Computed values

Calculations on theta-copper dialuminide [#140] (r2SCAN structure) with LAK + Boltzmann transport with a constant mean free path (remark: not checked against measurements) yield a transverse orbital magnetoresistance Δρ/ρ (averaged over three axes, with field times mean free path at 100 T nm) of 2.3 %, a transverse orbital magnetoresistance Δρ/ρ (averaged over three axes, with field times mean free path at 1000 T nm) of 52 %, a longitudinal orbital magnetoresistance Δρ/ρ (averaged over three axes, with field times mean free path at 100 T nm) of 1.7 % and a longitudinal orbital magnetoresistance Δρ/ρ (averaged over three axes, with field times mean free path at 1000 T nm) of 31 %. With PBEsol + Boltzmann transport with a constant mean free path, we obtain for Al5Mo [R-3c] (r2SCAN structure) (remark: not checked against measurements) a transverse orbital magnetoresistance Δρ/ρ (averaged over three axes, with field times mean free path at 100 T nm) of 1.8 %, a transverse orbital magnetoresistance Δρ/ρ (averaged over three axes, with field times mean free path at 1000 T nm) of 32 %, a longitudinal orbital magnetoresistance Δρ/ρ (averaged over three axes, with field times mean free path at 100 T nm) of 0.87 % and a longitudinal orbital magnetoresistance Δρ/ρ (averaged over three axes, with field times mean free path at 1000 T nm) of 18 %.